Calculations on ScHf2Fe3 (space group P4/mmm, tetragonal) with r2SCAN yield a bulk modulus B of 163 GPa.

With r2SCAN+U, we obtain for BaMnO3 (space group P63cm) a bulk modulus B of 75 GPa.

Calculations on LaRh2Zn4 (space group P42/mnm) with r2SCAN yield a bulk modulus B of 112 GPa.

With r2SCAN, we obtain for Ca2Zn7In (space group P-4m2, tetragonal) a bulk modulus B of 60 GPa.

With r2SCAN, we obtain for Sc2Rh5GaB2 (space group P4/mbm, tetragonal) a bulk modulus B of 212 GPa.

With r2SCAN+rVV10, we obtain for Ba2GeSbAs (space group P21/m, monoclinic) a bulk modulus B of 26 GPa.

Calculations on Sr6Se5S (space group C2/m, monoclinic) with r2SCAN+rVV10 yield a bulk modulus B of 48 GPa.

Calculations on Ni3PdSi4 (space group P21/m) with r2SCAN yield a bulk modulus B of 176 GPa.

With r2SCAN, we obtain for Mg4Cu2Ga5 (space group P2/m, monoclinic) a bulk modulus B of 66 GPa.

Calculations on Mg3MnO4 (space group Cmmm, orthorhombic) with r2SCAN+U yield a bulk modulus B of 165 GPa.

With r2SCAN+rVV10, we obtain for RhBr3 (space group C2/m) a bulk modulus B of 26 GPa.

With r2SCAN, we obtain for Mg2TeS4 (space group Fdd2, orthorhombic) a bulk modulus B of 47 GPa.

Calculations on C7H6Cl4N2O2 (space group Cc, monoclinic) with r2SCAN+rVV10 yield a bulk modulus B of 14 GPa.

Calculations on La3AlO6 (space group Cmc21) with r2SCAN yield a bulk modulus B of 125 GPa.

Calculations on Y2Pd4AlSi3 (space group P-4m2, tetragonal) with r2SCAN yield a bulk modulus B of 138 GPa.

With r2SCAN, we obtain for Y4RhIr2 (space group R-3m, rhombohedral) a bulk modulus B of 105 GPa.

Calculations on YCoRhSi2 (space group I-4m2, tetragonal) with r2SCAN yield a bulk modulus B of 160 GPa.

Calculations on Bi2TeSe2 (space group Immm) with r2SCAN+rVV10 yield a bulk modulus B of 29 GPa.

Calculations on C9H8MnO8 (space group P-1, triclinic) with r2SCAN+rVV10 yield a bulk modulus B of 36 GPa.

Calculations on ScHfMo4 (space group F-43m, cubic) with r2SCAN yield a bulk modulus B of 186 GPa.

Calculations on HfTiZn4 (space group Pmmm) with r2SCAN yield a bulk modulus B of 116 GPa.

With r2SCAN+rVV10, we obtain for Pb2Te3 (space group C2/c, monoclinic) a bulk modulus B of 31 GPa.

Calculations on Sr12Au6Sn (space group Im-3, cubic) with r2SCAN yield a bulk modulus B of 24 GPa.

With r2SCAN, we obtain for Na3MnCr3S8 (space group R-3m, rhombohedral) a bulk modulus B of 56 GPa.